the study of doping limits (r2SCAN+rVV10, against HSE06's band edges) gives SrBaS2 in R-3m, no. 166 a p-type pinning energy relative to the VBM of -0.27 eV and an n-type doping limit (E_CBM − E_F) of -1.47 eV.
the study of doping limits (r2SCAN, against HSE06's band edges) predicts that GeSi in Pnma, no. 62 has a p-type pinning energy relative to the VBM of -1.65 eV and an n-type doping limit (E_CBM − E_F) of -0.70 eV.
the study of doping limits (r2SCAN, against HSE06's band edges) gives Nb2K3O6F in I4/mmm, no. 139 a p-type pinning energy relative to the VBM of 1.07 eV.
the study of doping limits (r2SCAN, against HSE06's band edges) gives orthorhombic BaGe2 a p-type pinning energy relative to the VBM of -0.30 eV and an n-type doping limit (E_CBM − E_F) of -0.56 eV.
the study of doping limits (r2SCAN+rVV10, against HSE06's band edges) predicts that AlLiSiTeSe3 in P1, no. 1 has a p-type pinning energy relative to the VBM of 0.85 eV, an n-type doping limit (E_CBM − E_F) of 1.14 eV and a lower of the n-type and p-type doping limits of 0.85 eV.
the study of doping limits (r2SCAN+rVV10, against HSE06's band edges) predicts that rock-salt SrS has a p-type pinning energy relative to the VBM of -0.48 eV and an n-type doping limit (E_CBM − E_F) of -1.50 eV.
the study of doping limits (r2SCAN, against HSE06's band edges) predicts that PdLa2CaO6 in P2_1/c, no. 14 has a p-type pinning energy relative to the VBM of 0.96 eV, an n-type doping limit (E_CBM − E_F) of 1.36 eV and a lower of the n-type and p-type doping limits of 0.96 eV.
the study of doping limits (r2SCAN, against HSE06's band edges) gives Hf2Ba4C2O7 in P4/nmm, no. 129 a p-type pinning energy relative to the VBM of 3.49 eV.
the study of doping limits (r2SCAN, against HSE06's band edges) gives Pd3ZnO6 in Cmmm, no. 65 a p-type pinning energy relative to the VBM of 0.37 eV and an n-type doping limit (E_CBM − E_F) of -0.37 eV.
the study of doping limits (r2SCAN, against HSE06's band edges) predicts that PtSbP in P2_13, no. 198 has a p-type pinning energy relative to the VBM of -1.07 eV and an n-type doping limit (E_CBM − E_F) of -0.94 eV.
the study of doping limits (r2SCAN+rVV10, against HSE06's band edges) predicts that Ge3Si in P3m1, no. 156 has a p-type pinning energy relative to the VBM of -1.68 eV and an n-type doping limit (E_CBM − E_F) of -0.57 eV.
the study of doping limits (r2SCAN+rVV10, against HSE06's band edges) predicts that Zn2MgTeSe2 in Cmc2_1, no. 36 has a p-type pinning energy relative to the VBM of -0.05 eV, an n-type doping limit (E_CBM − E_F) of 0.35 eV and a max(n-type doping limit below CBM, p-type doping limit above VBM) of 0.35 eV.